First-principles data

| Crystal | Symmetry | Case | Functional | Remark | Result |
|---|---|---|---|---|---|
| methylated amorphous SiO2 (a model of SiOCH), with 2.8 Si-CH3 and 1.4 OH per nm² | - | reaction Ru(tmm)(CO)3 → Ru(tmm)(CO)2* + CO (Ru(tmm)(CO)3 = tricarbonyl(trimethylenemethane)ruthenium) at a full inhibitor layer of tris(dimethylamino)(methyl)silane (bound by SiMe(NMe2)3 + H* → SiC5H15N2* + C2H7N; 0.7 per nm²), 1.45 nm² cell, gas at 10 Pa | transition-state theory on r2SCAN+rVV10 | not checked against measurements; one patch of a glass that a learned potential made; the slab may have a lower form; with estimated vibrations | log10 of the rate coefficient for desorption of the gaseous product in s⁻¹ at 250 °C 12.1; lg of the reactive collision probability at the surface at 250 °C -19.0 |
| antiferrodistortive SrTiO3 | - | aluminum dopant on a titanium site (Al_Ti), charge +1, spin 1, about C1 symmetry, nucleus: Al with 6 O at 1.87 to 1.94 Å, part of the defect, 1.94 Å from the atom with the most spin | HSE06 | some of the distortion may be the host's own; the isotropic part lacks core polarization | ²⁷Al principal hyperfine constant A_ii (smallest in magnitude) -17.9 MHz; ²⁷Al principal hyperfine constant A_ii (middle in magnitude) -17.9 MHz; principal ²⁷Al hyperfine coupling of largest magnitude -18.9 MHz |
| Si(001)-(2×1) with all other surface sites capped by Cl | - | reaction Si2H6(g) → SiH3* + SiH3* (dissociative adsorption) at the two atoms of one dimer (bare Si and bare Si), 2.36 nm² supercell | r2SCAN+rVV10 | not checked against measurements | adsorption energy prior to reaction, negative for binding -0.66 eV; energy of reaction, from isolated reactants to product -2.68 eV |
| MoO(OH)I2* dissociation to MoO2I2* + H* at the (321) surface of molybdenum | - | - | r2SCAN+rVV10//rev-vdW-DF2 | the same calculation in rev-vdW-DF2 missed its lab check; a bond is so stretched that an adsorbate may be little more than its pieces; the barrier may be far too high, as the path may not begin at the reactant's lowest pose | forward barrier E_a,fwd, referenced to the adsorbed reactant 0.84 eV |
| single Co adatom on Ru(0001) covered by one pseudomorphic Au layer | - | - | r2SCAN+rVV10 | not checked against measurements; a lower route may have been missed; the added element's arrangement is assumed | E_exch, barrier for swapping with a top-layer atom 0.846 eV |
| InGaZnO4 | P2/m | N on O's site next to Zn on Ga's site, Ga and Zn ordered in rows, charge +3, C1 symmetry, local vibrational mode: the 3rd highest of 3, mostly of atoms other than the defect's N | PBEsol at r2SCAN's lattice | its lab check passed, but had no case like this; may lie within the host's longitudinal optical band | harmonic wavenumber ν̃ 719 1/cm |
| monoclinic HfO2 | P21/c | rhodium dopant on a hafnium site (Rh_Hf), net magnetization 1 μB (q = -2), 0 μB (q = -3), metastable geometry for q = -2 | HISS | such barriers missed their lab check, and real ones can be far lower | height of the crossing point above the initial-state minimum in the configuration coordinate diagram, electron capture at q = -2 0.10 eV; E_b (Marcus), electron capture, q = -2 0.08 eV |
| shorted thin-film capacitor of wurtzite-structured GaN(0001) with Ta-terminated TaC(111) as top and bottom electrodes | - | 8 cation layers thick, rock-salt TaC strained to match the film, single domain | HSE06 band edges on the r2SCAN+rVV10 line-up | this method missed its lab check; an interface reacted; a band edge is near the Fermi level in r2SCAN+rVV10, so carriers may spill into the film; in GaN, electron barriers came out too high and hole barriers too low | electron barrier Φ_e at the interface with negative bound polarization charge 0.87 eV; electron Schottky barrier height with polarization pointing toward the interface 0.56 eV; hole barrier Φ_h at the interface with negative bound polarization charge 2.39 eV; hole barrier height for polarization directed toward the interface 2.70 eV |
| zinc-blende GaAs | F-43m | arsenic monovacancy (V_As), net charge +3 e | HSE06 | a lower structure may have been missed; this charge state may not be the stable one | gallium–vacancy separation for the 4 closest gallium atoms 2.98 Å |
| W | Im-3m | defect pair of a substitutional cobalt atom and a vacancy (Co_W–Va_W), at the global minimum of its migration energy profile | RPBE | the same calculation in PBEsol missed its lab check | relaxation volume -9.0 Å^3 |
| O/TiN(111) (1 ML in bulk-continuation N sites, 1/3 of the O present as OH) | - | C atom (in C5H14AlO; bonded to 3 H and C; one of 2 alike) of reacted AlMe2(OiPr) (turned into C5H14AlO (with H from the slab, on O)), at a coverage of 1.08/nm² | r2SCAN ΔSCF on r2SCAN+rVV10 geometries | not checked against measurements; an idealized termination; other products may be lower | initial-state part of the C 1s shift (relative to C bonded to 3 H and C in gaseous AlMe2(OiPr), after adding the adsorbate-free surface's work function) 0.15 eV |
| zinc-blende InP | F-43m | cadmium dopant on an indium site (Cd_In), -1 charge state, excluding phonon scattering by free carriers | PBEsol (partly with r2SCAN force constants) + T-matrix and Boltzmann transport | the same calculation in r2SCAN missed its lab check on dopants that give free carriers; the defect's scattering is probably a little low | defect density required to reduce the lattice thermal conductivity by 10% at 300 K 2.6e+19 cm^-3; defect density required to reduce the lattice thermal conductivity by 50% at 300 K 4.9e+20 cm^-3 |
| oxidation of the Ge–Si bond in the SiGe cluster model Ge(OH)2F-SiH3 by HO2⁻ in water | - | 3 additional explicit water molecules, 1 M etchant, stepwise oxidation | r2SCAN-D4/SMD//B3LYP-D4 | this method missed its lab check; no saddle was found, so a constrained structure stands in for it | first transition-state free energy referenced to the reactants at infinite separation (germanium–oxygen bond formation, 25 °C) 12.9 kJ/mol |
| hydroxylated monoclinic ZrO2(-111) facet bearing 4.5 bridging OH groups per square nanometer | - | reaction [C5H7O2]* + MoO2Cl2 → Cl* + [C5H7O2]MoO2Cl* at a full inhibitor layer of acetylacetone (enol) (bound by Hacac + OH* → C5H7O2* + H2O; 3.0 per nm²), less one molecule per cell,, 1.33 nm² periodic slab, gas held at 10 Pa | transition-state theory on ωB97M-V//r2SCAN+rVV10 | not checked against measurements; the reference layer relaxed to a lower form; with estimated vibrations | decadic logarithm of the rate coefficient in s⁻¹ for reaction out of the adsorbed state at 400 °C 4.4 |
| a free-standing (100) film of 6 cation layers cut from polar orthorhombic (Pca21) Hf0.5Zr0.5O2 | - | polar axis c, Hf and Zr in alternate planes, bare | r2SCAN+rVV10 | not checked against measurements | average bond length of 2-fold coordinated O at the positive polar surface 2.02 Å; ⟨q_Bader⟩ of O_2c at the positive polar surface -1.27 e; average bond length of 3-fold coordinated O at the positive polar surface 2.08 Å; ⟨q_Bader⟩ of O_3c at the positive polar surface -1.31 e; average bond length of 4-fold coordinated O at the positive polar surface 2.23 Å; ⟨q_Bader⟩ of O_4c at the positive polar surface -1.34 e |
| Ti5Si3 | P63/mcm | interstitial silver diffusion | r²SCAN | - | magnetic moment of Ag in the lowest-energy state 0.0 μ_B; ground-state relaxation volume 18.6 Å^3; d_min(Ag-Ti) in the lowest-energy configuration 2.68 Å; d_min(Ag-Si) in the lowest-energy configuration 2.95 Å |
| amorphous Al2O3 with 7.2 OH per nm² | - | O atom (in CHO2; bonded to C, and to Al of the surface) of reacted HCOOH (split into CHO2 (on Al) and H (on O)), coverage 0.90 per nm² | r2SCAN ΔSCF on r2SCAN+rVV10 geometries | not checked against measurements; one small patch, and a learned potential made the glass; the surface is metastable, as it has a lower form; other products may be lower | O 1s CLS vs. C-bonded O in gas-phase HCOOH -1.11 eV; initial-state component of the O 1s binding energy shift with respect to O bound to C in gaseous HCOOH 0.21 eV; O 1s BE shift due to final-state effects, referenced to O bound to C in HCOOH vapor -1.32 eV |